[HSE06] Ti4AlO2S (P-6m2) (remark: without LO-TO splitting): highest zone-center phonon frequency = 483 cm⁻¹
[r2SCAN] ScNbO₄ (No. 30) (remark: without LO-TO splitting): highest zone-center phonon frequency = 844 cm⁻¹
[MACE-MPA-0 (machine-learned potential)] BaLaIr₂Ge₆ (No. 38): shear modulus (Hill average) = 43.52 GPa, Young's modulus (Hill average) = 113.0 GPa, Poisson's ratio (Hill average) = 0.298, longitudinal speed of sound in a polycrystal = 4.183 km/s, transverse speed of sound in a polycrystal = 2.242 km/s, elastic Debye temperature = 270.1 K
[PBEsol] TaPt₆Al (No. 123): volume = 15 Å³ per atom
[HSE06] BaSrS₂O₈ (No. 148), at 10 GPa: lattice constant a = 4.995 Å, lattice constant c = 21.23 Å, density = 4.529 g/cm³, mean distance to the nearest neighbour = 1.654 Å, shortest distance from Ba to its first shell of neighbours = 2.710 Å, longest distance from Ba to its first shell of neighbours = 2.891 Å
[optPBE-vdW] Mg2BeHgZn2Te3S3 (P1): mean electron effective mass = 0.16 electron masses
[BLYP] hexagonal CrSi₂, -3% biaxial strain in the (0001) plane: calculated band gap = 0.4 eV [measured: unstrained CrSi2 (C40, P6222): band gap 0.35 eV (single crystal)]
[PET-MAD-S 1.6 (machine-learned potential)] Ti2MoAl (Ama2): formation energy = -0.3 eV per atom
[LDA] BeCu2SnSe2S2 (C2): volume = 19 Å³ per atom
[SevenNet-0 (machine-learned potential)] SnSi3 (Cm), +1.5% biaxial strain in the (001) plane (remark: without LO-TO splitting): highest zone-center phonon frequency = 416 cm⁻¹
[r2SCAN] Mg₃Cd₅S₈ (No. 160): lattice constant a = 4.100 Å, lattice constant c = 80.29 Å, density = 3.799 g/cm³, mean distance to the nearest neighbour = 2.490 Å
[PBEsol] Zn₄SeS₂Te (No. 8) (remark: doubtful): static dielectric constant = 10
[r2SCAN] Al₃InSe₄ (No. 221): calculated band gap = 0.0 eV
[PBEsol+DMFT] marcasite FeS₂, at 8 GPa: largest lasting moment of a d shell in the paramagnet = 0.000 μB, largest instantaneous moment of a d shell = 1.408 μB
[HSE06] Ba₃MgO (No. 221), -2% biaxial strain in the (001) plane: volume = 35 Å³ per atom
[LDA] FeNi₂Te₃ (No. 167): net magnetic moment = 0.3 μB per atom